Formula  System  Theory  Remark  0 K thermochemical threshold energy [eV]
gas-phase ion-pair formation e⁻ + WO(NMe2) → WO⁺ + NMe2⁻ + e⁻  -  ωB97M-V//ωB97X-D3(BJ)  not checked against measurements  11.03
gas-phase dissociative electron attachment e⁻ + NiF(dmap) → Ni(dmap) + F⁻  dmap: 1-dimethylamino-2-propoxo  PBE0-D3(BJ)//ωB97X-D3(BJ)  not checked against measurements  2.05